{"compound": "SiH3Cl on the Si-terminated (111) facet of TiSi2 (C54 structure) after preadsorption of 10.3 CH3 per nm²", "system": "slab cell with a surface area of 1.36 nm²", "method": "RPBE//rev-vdW-DF2", "remark": "the same calculation in rev-vdW-DF2 missed its lab check on clean surfaces; the surface itself rearranges; the layer rearranges into a lower form than its reference; the layer has a lower arrangement that the search missed; may include a further rebuilding of the surface", "adsorption energy (negative values indicate binding) [eV]": 0.14}
{"compound": "CH3CH(CH3)OH/Ru(0001) precovered with hfac at a density of 1.3 nm⁻²", "system": "1.59 nm² cell, hfac: hexafluoroacetylacetonate", "method": "optB88-vdW//rev-vdW-DF2", "remark": "the same calculation in rev-vdW-DF2 missed its lab check on clean surfaces", "adsorption energy (negative values indicate binding) [eV]": -1.57}
{"compound": "EtOH/GaP(110), clean", "system": "molecularly adsorbed at 0.80 per nm²", "method": "rev-vdW-DF2//r2SCAN+rVV10", "remark": "the same calculation in r2SCAN+rVV10 missed its lab check", "E_ads (negative for stable adsorption) [eV]": -1.03}
{"compound": "Al(CH3)2F adsorbed on Al-terminated Ni2Al3(10-11)", "method": "optB88-vdW//rev-vdW-DF2", "remark": "the same calculation in rev-vdW-DF2 missed its lab check", "adsorption energy (negative values indicate binding) [eV]": -1.82, "ΔEf [Al(s), CH4(g), HF(g), H2(g) reference] [eV]": -2.15}
{"compound": "SiH4 adsorbed on Si-terminated CoSi2(111) precovered with 1.3 iPr-amd per nm²", "system": "1.49 nm² cell, iPr-amd: N,N'-diisopropylacetamidinate", "method": "optB88-vdW//rev-vdW-DF2", "remark": "the same calculation in rev-vdW-DF2 missed its lab check on clean surfaces", "adsorption energy (negative values indicate binding) [eV]": -0.34}
{"compound": "SiH4 on Si-terminated tetragonal MoSi2(112) with 1.8 C6H6 nm⁻² preadsorbed", "system": "slab cell with a surface area of 1.65 nm²", "method": "r2SCAN+rVV10//rev-vdW-DF2", "remark": "the same calculation in rev-vdW-DF2 missed its lab check on clean surfaces", "adsorption energy (negative values indicate binding) [eV]": -0.29}
{"compound": "CH4 on the bare ZrN(100) surface", "system": "molecularly adsorbed at 0.73 per nm²", "method": "vdW-DF2", "remark": "the same calculation in r2SCAN+rVV10 missed its lab check; the program warned about an electronic state", "E_ads (negative for stable adsorption) [eV]": -0.18}
{"compound": "TaCl5 adsorbed on the hydroxylated bixbyite In2O3 (111) surface (3.4 bridging OH nm⁻²)", "system": "molecularly adsorbed at 0.56 per nm²", "method": "r2SCAN+rVV10", "remark": "not checked against measurements; a bond of the surface opens", "E_ads (negative for stable adsorption) [eV]": -3.24}
{"compound": "Cl on Al3Ta(110), Al-terminated and precovered with 8.6 Cl adatoms/nm²", "system": "slab cell with a surface area of 1.4 nm²", "method": "optB88-vdW//rev-vdW-DF2", "remark": "the same calculation in rev-vdW-DF2 missed its lab check on clean surfaces; the surface itself rearranges; an adsorbed state may be short-lived; the layer has a lower arrangement that the search missed; may include a further rebuilding of the surface", "adsorption energy (negative values indicate binding) [eV]": -3.18}
{"compound": "atomic I adsorbed on Ir(111) precovered with 4.8 I per nm²", "system": "1.03 nm² cell", "method": "optB88-vdW//rev-vdW-DF2", "remark": "the same calculation in rev-vdW-DF2 missed its lab check on clean surfaces", "adsorption energy (negative values indicate binding) [eV]": -2.34, "E_ads − E_ads(clean surface), positive if weaker [eV]": 0.67}
{"compound": "SiH3(NMe2) adsorbed on amorphous Si3N4 with 4.3 F and 4.3 NH per nm²", "system": "molecularly adsorbed at 0.86 per nm²", "method": "r2SCAN+rVV10", "remark": "not checked against measurements; one small patch, and a learned potential made the glass; the surface is metastable, as it has a lower form", "E_ads (negative for stable adsorption) [eV]": -0.67}
{"compound": "B2H6 adsorbed on Ge(100)-(2×1), with one OH and one H on each dimer, and every OH on the same side of the row", "system": "coverage 0.78 per nm², intact", "method": "r2SCAN+rVV10", "remark": "not checked against measurements", "E_ads (negative for stable adsorption) [eV]": -0.31}
{"compound": "WF6 on GaN(0001) whose topmost Ga atoms carry H at 75% occupancy", "system": "molecularly adsorbed at 0.95 per nm²", "method": "rev-vdW-DF2//r2SCAN+rVV10", "remark": "not checked against measurements; the slab has an unscreened polarization field; a bond of the surface opens", "E_ads (negative for stable adsorption) [eV]": -0.55}
{"compound": "NiCl2 adsorbed on Ni-terminated δ-Ni2Si(100) (axes b < a < c) precovered with 22.9 Ni per nm²", "system": "slab cell with a surface area of 1.05 nm²", "method": "optB88-vdW//rev-vdW-DF2", "remark": "the same calculation in rev-vdW-DF2 missed its lab check on clean surfaces; a bond is so stretched that an adsorbate may be little more than its pieces; an adsorbed state may be short-lived; it may split as it lands", "adsorption energy (negative values indicate binding) [eV]": -4.15, "E_ads − E_ads(clean surface), positive if weaker [eV]": -0.36}
{"compound": "CoCp(CO)2 adsorbed on bare Cu(100)", "system": "molecularly adsorbed at 0.99 per nm²", "method": "vdW-DF2", "remark": "the same calculation in r2SCAN+rVV10 missed its lab check; partly dissociated, with a bond stretched by over 18%", "E_ads (negative for stable adsorption) [eV]": -0.60}
{"compound": "SiMe2(NMe2)2 adsorbed on aminated monoclinic HfO2(001), with 3.8 bridging NH2 and 3.8 bridging OH per nm²", "system": "molecularly adsorbed at 0.95 per nm²", "method": "RPBE-D3//r2SCAN+rVV10", "remark": "not checked against measurements; the surface is metastable, as it has a lower form", "E_ads (negative for stable adsorption) [eV]": -0.85}
{"compound": "NF3 on the wurtzite ZnO (10-10) surface, bare", "system": "molecularly adsorbed at 0.75 per nm²", "method": "HSE06-D3//r2SCAN+rVV10", "remark": "not checked against measurements; at best metastable, as a reacted form is lower in r2SCAN+rVV10", "E_ads (negative for stable adsorption) [eV]": -0.30}
{"compound": "Ni(CH2CHCH2)2 adsorbed on Al-terminated NiAl(100)", "method": "r2SCAN+rVV10//rev-vdW-DF2", "remark": "the same calculation in rev-vdW-DF2 missed its lab check", "adsorption energy (negative values indicate binding) [eV]": -3.99, "formation energy relative to Ni(s), CH4(g) and H2(g) [eV]": 4.08}
{"compound": "MoF5 adsorbed on the Mo(110) surface precovered with 7.1 × 10^14 CH3/cm²", "system": "slab cell with a surface area of 1.12 nm²", "method": "r2SCAN+rVV10//rev-vdW-DF2", "remark": "the same calculation in rev-vdW-DF2 missed its lab check on clean surfaces; the layer rearranges into a higher form than its reference, and a lower one may exist", "adsorption energy (negative values indicate binding) [eV]": -3.20}
{"compound": "ZrCp(NMe2)3 adsorbed on bare rutile SnO2(110)", "system": "molecularly adsorbed at 0.78 per nm²", "method": "RPBE-D3//r2SCAN+rVV10", "remark": "not checked against measurements; partly dissociated, with a bond stretched by over 18%; depends on the slab's thickness", "E_ads (negative for stable adsorption) [eV]": -2.07}
{"compound": "Ni(acac)2 adsorbed on Ni/Si-terminated NiSi(111) precovered with 5.2 Cl per nm²", "system": "1.54 nm² cell, acac: acetylacetonate", "method": "r2SCAN+rVV10//rev-vdW-DF2", "remark": "the same calculation in rev-vdW-DF2 missed its lab check on clean surfaces; the layer rearranges into a higher form than its reference, and a lower one may exist; the search may have missed a lower arrangement of the layer", "adsorption energy (negative values indicate binding) [eV]": -1.59, "E_ads − E_ads(clean surface), positive if weaker [eV]": 1.27}
{"compound": "RhCl3 adsorbed on Si-terminated MnP-type RhSi(011) (axes b < a < c) precovered with 7.6 CH3 per nm²", "system": "slab cell with a surface area of 1.58 nm²", "method": "rev-vdW-DF2", "remark": "this method missed its lab check on clean surfaces; the layer rearranges into a higher form than its reference, and a lower one may exist; the search may have missed a lower arrangement of the layer", "adsorption energy (negative values indicate binding) [eV]": -2.55}
{"compound": "Al(CH3)2F adsorbate on the Al/Ru-terminated RuAl(110) facet", "method": "rev-vdW-DF2", "remark": "this method missed its lab check; some starts fell apart, so it may be short-lived", "adsorption energy (negative values indicate binding) [eV]": -1.80, "ΔEf [Al(s), CH4(g), HF(g), H2(g) reference] [eV]": -1.90}
{"compound": "MoOBr adsorbed on Si-terminated Mo3Si(110) precovered with 11.8 O per nm²", "system": "slab cell with a surface area of 1.35 nm²", "method": "RPBE//rev-vdW-DF2", "remark": "the same calculation in rev-vdW-DF2 missed its lab check on clean surfaces; the surface itself rearranges; the layer rearranges into a higher form than its reference, and a lower one may exist; the layer has a lower arrangement that the search missed", "adsorption energy (negative values indicate binding) [eV]": -3.06, "E_ads − E_ads(clean surface), positive if weaker [eV]": 0.92}